formula & functional & remark & result \\
\hline
the reaction WOF4* + BH2* → WOF3* + BH2F* on W(110) & rev-vdW-DF2 & - & W-F distance in the transition state (breaking bond) 2.35 Å; F-B distance in the transition state (forming bond) 1.96 Å; magnitude of the transition state's imaginary frequency (rigid slab) 297 cm-1; net Bader charge on the adsorbate in the transition state -1.89 e; zero-point correction to the forward barrier 0.02 eV \\
loss of one F atom from adsorbed WOF₄ to the surface, forming WOF₃* and F*, on Si-terminated WSi₂(112) in the tetragonal phase & rev-vdW-DF2 & the saddle is mainly another motion than the bond's breaking & W-F distance in the transition state (breaking bond) 2.22 Å; magnitude of the transition state's imaginary frequency (rigid slab) 55 cm-1; net Bader charge on the adsorbate in the transition state -1.02 e; zero-point correction to the forward barrier -0.03 eV \\